At the r²SCAN level, a Ga atom (bonded to 4 O; 3.47 Å from the defect) at an O vacancy holding one H (charge -1; as H on metal; the missing O was bonded to 3 Ga; nearest metals Ga at 1.4 Å, Ga at 1.9 Å, Ga at 2.0 Å, Ga at 3.2 Å and Ga at 3.5 Å) in amorphous In-Ga oxide (In:Ga = 1:5) (remark: such values missed their lab check; a learned potential made the glass; metals trap two of the electrons, and in HSE06 such forms are almost never as stable as charge +1) shows a ⁷¹Ga QCC (C_Q) of -19.1 MHz and a quadrupolar asymmetry of 0.74.
At the LAK on r2SCAN geometries level, a Ga atom (bonded to 5 O; 3.54 Å from the defect) at interstitial H (charge -1; as H on metal; nearest metals Zn at 1.7 Å, Ga at 1.7 Å, Ga at 2.8 Å, Ga at 3.0 Å and Ga at 3.4 Å) in a-GaZnO (Ga:Zn = 2:1) (remark: such values missed their lab check; a learned potential made the glass; usually not the lowest form at this charge) shows a ⁷¹Ga QCC (C_Q) of -20.2 MHz.